formula	space group	case	functional	remark	result
Y$_2$Pd$_4$GaSn$_3$	C222	substitutional platinum on the palladium site (Pt$_{\mathrm{Pd}}$) (site 2 of 3), 1 out of 12	HSE06	-	N(E) within ~0.4 eV of E$_F$ 0.407 states/eV per atom
D019 Mn3Ga	P63/mmc	Zr substituting for Mn, 1 in 18	r2SCAN	not the ground state	N(E) within ~0.4 eV of E$_F$ 0.789 states/eV per atom; spin polarization around the Fermi energy -45.21 %; net spin magnetic moment per cell 56.39 μB; maximum spin magnetic moment on a single atom 3.638 μB
Ta$_3$NiS$_6$	P6$_3$22	substitutional tin on the nickel site (Sn$_{\mathrm{Ni}}$), 1 out of 4	LDA	-	N(E) within ~0.4 eV of E$_F$ 0.501 states/eV per atom; net spin magnetic moment per cell 0.003 μB; maximum spin magnetic moment on a single atom 0.001 μB
B2 CoAl	Pm$\bar{3}$m	-	SOGGA	-	N(E) within ~0.4 eV of E$_F$ 0.499 states/eV per atom
Ti2Mn2Co2GaAl	P-4m2	neutral Al-on-Co antisite, 32-atom cell	PBEsol	-	N(E) within ~0.4 eV of E$_F$ 0.969 states/eV per atom; spin polarization around the Fermi energy -46.87 %; net spin magnetic moment per cell 5.706 μB; maximum spin magnetic moment on a single atom 1.143 μB
Ni$_7$GaAs$_2$	I4/mmm	substitutional phosphorus on the arsenic site (P$_{\mathrm{As}}$), 1 out of 10	PBEsol	-	N(E) within ~0.4 eV of E$_F$ 0.572 states/eV per atom
Hf$_2$MoGa$_5$	I4/mmm	neutral nitrogen at an interstitial site (N$_{\mathrm{i}}$), supercell of 32 atoms	PBEsol	-	N(E) within ~0.4 eV of E$_F$ 0.470 states/eV per atom
ScPd5S	P4/mmm	neutral S vacancy, 28-atom cell	optB88-vdW	-	N(E) within ~0.4 eV of E$_F$ 0.391 states/eV per atom
Ti2TaSi6	C222	neutral Ta-on-Ti antisite, 36-atom cell	MS2	-	N(E) within ~0.4 eV of E$_F$ 0.278 states/eV per atom
L10 NbIr	-	substitutional zirconium on the iridium site (Zr$_{\mathrm{Ir}}$), 1 out of 16	HISS	-	N(E) within ~0.4 eV of E$_F$ 0.477 states/eV per atom
SnSi$_5$	Cmc2$_1$	neutral silicon vacancy defect (Vac$_{\mathrm{Si}}$) (site 3 of 5), supercell of 36 atoms	r2SCAN	doubtful: a label or description may not fit the structure that was computed	N(E) within ~0.4 eV of E$_F$ 0.184 states/eV per atom
Ta$_5$B$_2$P	Fmmm	-	LDA	-	N(E) within ~0.4 eV of E$_F$ 0.225 states/eV per atom
La2PtAuZn4	Amm2	-	HSE06	-	N(E) within ~0.4 eV of E$_F$ 0.435 states/eV per atom
FeAlSi	I4mm	-	TM	-	N(E) within ~0.4 eV of E$_F$ 0.207 states/eV per atom; spin polarization around the Fermi energy 56.40 %; maximum spin magnetic moment on a single atom 1.096 μB
HfRhZn$_2$	Cmm2	-	TM	-	N(E) within ~0.4 eV of E$_F$ 0.580 states/eV per atom
Cu$_2$HgSiSeTe$_3$	Cm	substitutional zinc on the mercury site (Zn$_{\mathrm{Hg}}$), 1 out of 4	PBEsol	-	N(E) within ~0.4 eV of E$_F$ 0.095 states/eV per atom